Computed values

Co$_{3}$Pt$_{2}$Pd$_{2}$Ni in P$\bar{4}$m2
functional: PBEsol+DMFT
largest long-lived d-shell local moment in the paramagnetic state: 1.776 Bohr magnetons
largest equal-time local magnetic moment of any d shell: 1.968 Bohr magnetons

CaCuAl in I4/mmm, neutral Ca vacancy, 30-atom cell
functional: r2SCAN
density of states within about 0.4 eV of the Fermi energy: 0.395 states/eV per atom

LaIr$_{2}$O$_{6}$ in P$\bar{3}$1m
functional: PBEsol
volume per atom: 13 Å³ per atom

IrCoPbO$_{6}$ in P312, neutral Co$_\text{i}$ center, 27 atoms/cell
functional: PBEsol
density of states within about 0.4 eV of the Fermi energy: 0.566 states/eV per atom
spin polarisation of the electronic states near the Fermi level: -4.97 %
total magnetization of the cell: 2.232 Bohr magnetons
maximum atom-resolved spin moment: 0.232 Bohr magnetons

Ba$_{6}$Ni$_{5}$O$_{15}$ in R32, Ga$_\text{Ni}$ center (site 2 of 3), sublattice concentration 1/5
functional: SCAN+rVV10
total magnetization of the cell: 1 Bohr magnetons
maximum atom-resolved spin moment: 0.545 Bohr magnetons

In$_{4}$GaAl$_{2}$As$_{7}$ in Cm, Sb$_\text{As}$ center (site 3 of 7), sublattice concentration 1/21
functional: HSE06
calculated largest spacing between adjacent energy levels near the Fermi level: 1.025 eV
calculated ε(lowest unoccupied) − ε(highest occupied): 1.025 eV

Mg$_{2}$Ir$_{3}$Zn$_{3}$ in Amm2
functional: MACE-MPA-0 (machine-learned potential)
volume per atom: 15 Å³ per atom

Fe$_{3}$Sn in P6$_{3}$/mmc
functional: r2SCAN
remark: doubtful: it includes the strain energy of another functional's geometry
formation energy per atom: 0.1 eV/atom

FePtPdNi in I-4m2, (100) surface, 5.7 Å film
functional: r2SCAN
net spin moment: 1.3 μ_B/atom

SrLaAuSTe$_{2}$ in Cmcm
functional: r2SCAN
unit-cell parameter a: 4.414 Å
b-axis lattice constant: 14.66 Å
unit-cell edge length c: 10.92 Å

ordered Cd$_{0.8}$Mg$_{0.2}$Se$_{0.1}$S$_{0.1}$Te$_{0.8}$ in P1
functional: optPBE-vdW
remark: doubtful: it includes the strain energy of another functional's geometry
formation energy per atom: -0.6 eV/atom

Ni₂Ru₂MoTaSi₆ in Cm, no. 8
functional: r2SCAN
average bond length from Ta to its 10 closest atoms: 2.669 Å
average bond length from Mo to its 10 closest atoms: 2.649 Å

H2ZnSO5 in C2/c, neutral Zn-on-S antisite, 36-atom cell, from the pure elements
functional: PBEsol
energy of formation: 9.6 eV

HfPtGe in P-62m, (10-10) surface, 11.6 Å film
functional: HSE06
remark: doubtful: it includes the strain energy of another functional's geometry
surface energy: 2.3 J m⁻²

ordered Hg$_{0.4}$Zn$_{0.6}$Se$_{0.6}$Te$_{0.4}$ in R3m
functional: MACE-MPA-0 (machine-learned potential)
arithmetic mean of the Voigt and Reuss shear moduli: 16.42 GPa
Hill Young's modulus E$_{H}$: 43.75 GPa
C11: 68.26 GPa
C12: 31.35 GPa
C13: 27.45 GPa
C33: 82.45 GPa

WNiSi in Pnma
functional: HSE06
remark: doubtful: it includes the strain energy of another functional's geometry
formation energy per atom: -0.4 eV/atom